DFT results

Task: estimate the PBEsol ΔSCF on HSE06 geometries result for an O atom (bonded to 1 C at 1.39 Å, 1 Al at 1.99 Å and 1 Ga at 2.18 Å; bonded to the added C; 0.2 Å into the amorphous InGaZnO4 from the interface) at C on O's site with added H (charge +3; 0.3 Å into the amorphous InGaZnO4 from the interface) in a stack of amorphous Al2O3/amorphous InGaZnO4 heterostructure (remark: atoms' shifts narrowly missed their lab check; one small model of the interface; includes a wider rearrangement of the stack; atoms move off their sites; a lower structure may be missing).
Answer: O 1s binding energy shift relative to the average inside the defect-free amorphous InGaZnO4 1.37 eV, initial-state contribution to the O 1s core-level shift relative to the mean line position inside defect-free amorphous InGaZnO4 0.61 eV and O 1s binding energy shift arising from final-state effects, relative to the average line inside the amorphous InGaZnO4 in the absence of the defect 0.76 eV